First-principles data

Formula; Symmetry; Method; Result
monoclinic PbTi₂SnW₂O₁₂; C2, monoclinic; r2SCAN; heat of formation -2.46 eV atom⁻¹
tetragonal ScNb₄Te₄; I4/m, tetragonal; r²SCAN+rVV10; "G 56 GPa; modulus of elasticity 141 GPa"
rhombohedral LaBiFe₂O₆; R3, rhombohedral; r²SCAN+U, an upper bound; "ferroelectric double-well depth 21.1 meV per atom; ferroelectric switching barrier 21.1 meV per atom"
orthorhombic ScRh₃Ga₂; Cmmm, orthorhombic; r2SCAN; magnetic moment per atom 0.00 μ_B/atom